Simulation summary

TaMo2B2 (100) surface (P4/mbm), film thickness 6.1 Å; DFT-PBEsol; N(E) within ~0.2 eV of EF 0.739 states/eV per atom
Mg4PtSi2 (R-3m), point defect Zn_Pt, 1 of 4 replaced; r2SCAN+SOC; N(E) within ~0.4 eV of EF 0.295 states/eV per atom
ordered In0.8Ga0.2P0.8As0.2 (100) surface (Imm2), film thickness 4.1 Å; TM (remark: doubtful: it includes the strain energy of another functional's geometry); surface formation energy 0.58 J/m2
ordered Mg0.2Zn0.8O (010) surface (Immm), film thickness 6.4 Å; DFT-PBEsol; valence band maximum below the vacuum level 5.04 eV
FeCoPI (Pmm2), 2D slab, 3-layer slab; r2SCAN+rVV10; N(E) within ~0.2 eV of EF 0.535 states/eV per atom
Ta3Nb2N5 (P-6m2); OFR2 (remark: doubtful: it includes the strain energy of another functional's geometry); ΔEf -1.40 eV/atom
Yb4Rh7Ge6 (Im-3m), neutral point defect V_Rh (4-fold site), relative to the pure elements, supercell of 34 atoms; DFT-r2SCAN (remark: doubtful); ΔEf 2.06 eV
Mn5Ga6 (Immm), (001) surface, 11.8 Å film; DFT-PBEsol; computed band gap Eg 0.00 eV
Nb2Ir9Rh (P4/mmm); DFT-r2SCAN; ΔEf -0.42 eV/atom
Pt2Ag (P3), point defect Au_Pt (site 1 of 4), 1 of 24 replaced; DFT-PBEsol; N(E) within ~0.4 eV of EF 0.852 states/eV per atom
Mg3PtAu2 (101) surface (P4/mmm), film thickness 9.1 Å; DFT-PBEsol; computed band gap Eg 0.00 eV
RaIn2P2 (P63/mmc), neutral point defect P_i, relative to the pure elements, supercell of 30 atoms; DFT-PBEsol; ΔEf 2.88 eV
La6CoZn2 (P-62m), point defect Cd_Zn, 1 of 6 replaced; DFT-PBEsol; substitution energy -0.15 eV
ordered MoSe0.5Te1.5 (P1), point defect P_Se (site 1 of 2), 1 of 4 replaced; rVV10; computed energy of the lowest unoccupied state relative to the highest occupied state 0.000 eV
Ba2Cu4Zn5 (C2/m); DFT-PBEsol; Debye temperature from elastic constants 227.2 K
CdHg2STe2 (100) surface (Cmc21), film thickness 13.3 Å; DFT (LDA) (remark: doubtful: it includes the strain energy of another functional's geometry); surface formation energy 0.24 J/m2
LaY2Fe9 (R-3m); DFT-r2SCAN; N(E) within ~0.4 eV of EF 0.779 states/eV per atom; electron spin polarization in an energy window around EF -58.63 %; largest single-site spin moment (m_max) 2.572 Bohr magnetons
Sr3Au2Rh2Ge4 (C2/m), point defect Ir_Rh, 1 of 6 replaced; PET-OMat-S (machine-learned potential); substitution energy 0.29 eV
Hf3Ru2Pd, (101) film, about 12 Å thick ({310} on the underlying cubic axes), with Fe for the outermost Ru; HSE12s (remark: doubtful); work function φ 3.84 eV
ScTiNi (Pnma); r2SCAN+rVV10; volume 16.6 Å3/atom
Ba3Ti2MnO9 (P-3m1), neutral point defect Ti_Ba (site 1 of 2), relative to the pure elements, supercell of 45 atoms; vdW-DF2 (remark: doubtful: it includes the strain energy of another functional's geometry); ΔEf 3.56 eV
ordered Mg0.25Cd0.25Zn0.5O (P-42m), neutral point defect Zn_Mg, relative to the pure elements, supercell of 32 atoms; PET-OMat-S (machine-learned potential); ΔEf 2.38 eV
Ca4Mg3CoS8 (Fmm2); DFT-HSE06; largest single-site spin moment (m_max) 2.527 Bohr magnetons
Au3VSe4 (P-43m); DFT-HSE06; volume 27.7 Å3/atom